Simulation summary

Compound & Symmetry & Case & Method & Result \\
\hline
Au$_{3}$CaB & P4mm, #99 & - & DFT (r2SCAN) & V/N 17.8 Å3/atom \\
Cd$_{3}$BeTeS$_{3}$ & R3m, #160 & - & HSE12 & bulk modulus 61 GPa \\
Mn2B2Si & Cmmm & -2.4% biaxial strain in the (001) plane & DFT (LDA) & V/N 7.9 Å3/atom \\
Bi$_{3}$S$_{3}$O$_{2}$ & I4/mmm, #139 & uniaxially strained by +3% along [100], zero transverse strain & rVV10 & strain energy per atom 7.577 meV/atom; uniaxial tensile stress (negative in compression) 3.654 GPa \\
Li$_{2}$Cs$_{2}$SSe & P4mm, #99 & - & DFT (PBEsol) & Debye temperature (elastic) 206.2 K \\
La2Ir2Zn & Immm & - & r2SCAN+rVV10 & formation enthalpy -0.69 eV atom⁻¹ \\
CuNiZn2 & P4/mmm & - & DFT (r2SCAN) & average DOS within approximately ±0.2 eV of the Fermi level 0.384 states/eV per atom; average Fermi velocity 6.975 10⁵ m/s \\
Au$_{2}$HfSr & P4/mmm, #123 & - & RPA@r2SCAN & formation enthalpy -0.47 eV atom⁻¹ \\
CdZnMg$_{4}$Se$_{6}$ & P1, #1 & - & DFT (r2SCAN) & bulk modulus 52 GPa \\
ZnBa & Pm-3m, #221 & - & r2SCAN+SOC & V/N 34.0 Å3/atom \\
Zr$_{3}$MgN & Pmmm, #47 & at p = 8 GPa & MS2 & calculated bandgap 0.00 eV \\
Al$_{2}$CuNi & I-4m2, #119 & - & DFT (PBEsol) & V/N 12.4 Å3/atom \\